Calculated properties

Q: What does HSE06+D3(BJ) give for ZrTiTe4 [P2/m] (-3% uniaxial strain along [001])?
A: The calculated E_gap is 0.0 eV.